{"formula": "OH-terminated α-cristobalite SiO2(101) with 4.9 single Si-OH groups per nm²", "case": "band of the bend of OH bonded to Si (the highest in wavenumber of 3 such; one mode per cell) at the reacting site before the step Zr-O-H* + HfCl4 → Zr-O-HfCl3* + HCl (earlier: ZrCl4 binds at O-H and loses Cl as HCl, then H2O replaces the grafted group's Cl with OH, releasing HCl (three times)), lateral cell size 1.6 nm²", "xc": "DFT (PBEsol)", "remark": "not checked against measurements", "out-of-plane IR intensity per cell [km/mol]": 27}
{"formula": "bare (100) facet of MgO", "case": "band of the rock of CH3 bonded to N (the 3rd highest in wavenumber of 3 such; 2 modes per cell) at the reacting site after the step SiMe3(NMe2) → SiMe3* + NMe2*, lateral cell size 1.4 nm²", "xc": "r2SCAN+rVV10", "remark": "not checked against measurements; the product may have lower forms", "out-of-plane IR intensity per cell [km/mol]": 0.0}
{"formula": "Si(110) with adsorbed H covering the rest of the surface", "case": "band of the symmetric Sn-Cl stretch of Cl bonded to Sn (mixed with the motion of the slab's own bonds; 2 modes per cell) at the reacting site after the step SnCl4(g) → SnCl3* + Cl* (at two bonded surface atoms (bare Si and bare Si)), lateral cell size 1.3 nm²", "xc": "DFT (PBEsol)", "remark": "not checked against measurements; the product may have lower forms; less sure, as it couples to atoms that were held", "out-of-plane IR intensity per cell [km/mol]": 13}
{"formula": "hydroxylated monoclinic HfO2(-111), with 2.3 terminal OH and 2.3 bridging OH per nm²", "case": "band of the bend of OH bonded to two Hf (the higher in wavenumber of 2 such; 2 modes per cell) at the reacting site before the step O-H* + Si2Cl6 → O-Si(SiCl3)Cl2* + HCl (SiCl3 = trichlorosilyl), 1.3 nm² cell", "xc": "DFT (PBEsol)", "remark": "not checked against measurements", "out-of-plane IR intensity per cell [km/mol]": 0.7}
{"formula": "TiN(111) with a full next-N-site layer of O, one in three of them bearing H", "case": "band of the bend of OH bonded to three Ti (the lower in wavenumber of 2 such; 5 modes per cell), lateral cell size 0.9 nm²", "xc": "rev-vdW-DF2", "remark": "not checked against measurements; an idealized termination", "out-of-plane IR intensity per cell [km/mol]": 5.0}
{"formula": "hydroxylated (0001) surface of α-Al2O3 at a bridging OH coverage of 15.3 nm⁻²", "case": "band of the antisymmetric deformation of CH3 bonded to Si (6 modes per cell) at the reacting site before the step O-SiMe3* + TiCl4 → O-TiCl3* + SiMe3Cl (earlier: SiMe3(NMe2) binds at O-H and loses NMe2 as HNMe2), lateral cell size 1.4 nm²", "xc": "DFT (PBEsol)", "remark": "not checked against measurements; rough, from few k-points", "absolute IR intensity A per cell (E ∥ surface, both directions summed) [km/mol]": 3.9}
{"formula": "AlN(10-10) fully covered with Al–NH2 and N–H groups (one adsorbate per top-layer Al or N)", "case": "band of the symmetric N-C stretch of CH3 bonded to N (3 modes per cell) at the reacting site after the step N-H* + Hf(NMe2)4 → N-Hf(NMe2)3* + HNMe2, lateral cell size 0.9 nm²", "xc": "rev-vdW-DF2", "remark": "not checked against measurements; the product may have lower forms", "out-of-plane IR intensity per cell [km/mol]": 71}
{"formula": "β-Si3N4(0001) with 6.0 NH2/nm² and 6.0 NH/nm²", "case": "band of the Si-N stretch of NH bonded to Hf and Si (one mode per cell) at the reacting site after the step N-Hf(NH2)(NMe2)2* + NH3 → N-Hf(NH2)2(NMe2)* + HNMe2 (earlier: Hf(NMe2)4 binds at N-H and loses NMe2 as HNMe2, then NH3 replaces the grafted group's NMe2 with NH2, releasing HNMe2), lateral cell size 1.5 nm²", "xc": "r2SCAN+rVV10", "remark": "not checked against measurements; the product may have lower forms", "out-of-plane IR intensity per cell [km/mol]": 25}
{"formula": "bare (0001)-oriented Ru", "case": "band of the S-C stretch of CH2 bonded to C and S (one mode per cell) at the reacting site after the step EtSH → SEt* + H* (EtSH dissociates at a bond to H), lateral cell size 1.0 nm²", "xc": "DFT (PBEsol)", "remark": "not checked against measurements; the product may have lower forms", "out-of-plane IR intensity per cell [km/mol]": 1.8}
{"formula": "bare (111)-oriented Cu", "case": "band of the rock of CH3 bonded to N (the 3rd highest in wavenumber of 3 such; one mode per cell) at the reacting site after the step SiMe3(NMe2) → SiMe3* + NMe2*, lateral cell size 0.9 nm²", "xc": "rev-vdW-DF2", "remark": "not checked against measurements; the product may have lower forms", "out-of-plane IR intensity per cell [km/mol]": 0.0}
{"formula": "Ir(111) + 1/4 ML O (fcc hollows, 2×2)", "case": "band of the antisymmetric C-H stretch of CH3 bonded to C (2 modes per cell) at the reacting site after the step Ru(EtCp)2 → C14H17Ru* + H* (Ru(EtCp)2 dissociates at a C-H bond of an ethyl's CH3), lateral cell size 1.0 nm²", "xc": "r2SCAN+rVV10", "remark": "not checked against measurements; the product may have lower forms", "out-of-plane IR intensity per cell [km/mol]": 3.0}
{"formula": "amorphous InGaZnO4 with 6.9 OH/nm²", "case": "band of the Zn-O stretch of O bonded to two Ga and two Zn (mixed with the Zn-C stretch of CH2 bonded to C and Zn; one mode per cell) at the reacting site after the step O-H* + ZnEt2 → O-ZnEt* + C2H6, lateral cell size 1.2 nm²", "xc": "rev-vdW-DF2", "remark": "not checked against measurements; one small patch, and a learned potential made the glass; the product may have lower forms", "out-of-plane IR intensity per cell [km/mol]": 4.3}
{"formula": "bare Mo(110)", "case": "band of the Mo-O stretch of O bonded to C and three Mo (the higher in wavenumber of 2 such; one mode per cell) at the reacting site before the step OMe* → H2C=O* + H* (earlier: OMe is adsorbed alone), 1.1 nm² cell", "xc": "DFT (PBEsol)", "remark": "not checked against measurements", "out-of-plane IR intensity per cell [km/mol]": 0.0}